KAgZrS3 (Cmcm, No. 63) | DFT (PBE) (remark: doubtful) | me*: 0.81 m_0
Al2AsSb (P-4m2) | DFT (PBE) | me*: 0.14 m_0
GaAlO3 (Cm, No. 8), under +1.2% shear between [001] and [010] | DFT-LDA | me*: 0.30 m_0
NaTaSO2 (P4/mmm, No. 123) | r2SCAN meta-GGA | me*: 0.31 m_0
cubic perovskite KNiF3 (Pm-3m, No. 221), under uniaxial strain of -1.2% in the [110] direction | PBE+U (remark: doubtful) | me*: 2.32 m_0
SrCaSn2O6 (P4/mmm, No. 123) | r2SCAN meta-GGA | me*: 0.24 m_0
MgZnO2 (C2/m) | r2SCAN meta-GGA | me*: 0.30 m_0
HgZnSiSe2S2 (P-4, No. 81), -3% (110) biaxial strain | DFT (PBEsol) | me*: 0.17 m_0
CuMgHBr2 (P2/m, No. 10) | DFT (PBEsol) | me*: 0.45 m_0
CdZn5S4Se2 (P3m1), +1.6% uniaxial strain along [1-100] | MS2 | me*: 0.16 m_0
Ba2ZrTiO6 (P4/mmm, No. 123), under +4.5% shear between [001] and [110] | DFT (PBE) | me*: 0.61 m_0
LuYIn2O6 (P3m1, No. 156), pressurized to 9 GPa | DFT (PBEsol) | me*: 0.30 m_0
AgNbO3 (Pm-3m, No. 221) | DFT (PBEsol) | me*: 0.38 m_0
NaPF6 (Fm-3m, No. 225) | GLLB-SC (remark: doubtful: the pseudopotential, basis or grid may have caused an error) | me*: 0.77 m_0
LaScB2O6 (R-3, No. 148) | r2SCAN meta-GGA (remark: doubtful) | me*: 5.16 m_0
GeWO5 (I4mm, No. 107) | DFT (PBEsol) | me*: 1.10 m_0
LaScO3 (R-3c, No. 167) | DFT (PBE) | me*: 1.16 m_0
Ga7P6As (Imm2, No. 44), under uniaxial strain of +2% in the [100] direction | DFT (PBE) | me*: 0.08 m_0
SnPO3 (C2/m) | optB88-vdW | me*: 0.53 m_0
In2Ga5AlN8 (P3m1), -1.6% biaxial strain in the (0001) plane | DFT (PBE) | me*: 0.13 m_0
Se (P3_121, No. 152) | PBEsol+D4 (remark: doubtful: the gap is so narrow that the bands may be inverted) | me*: 0.05 m_0
KBiZr2O6 (I-42m, No. 121) | r2SCAN+rVV10 | me*: 0.48 m_0
BaSrTi2O6 (I4mm, No. 107), -1.2% (001) biaxial strain | GLLB-SC | me*: 0.79 m_0
wurtzite AlP (P63mc) | DFT-LDA | me*: 0.31 m_0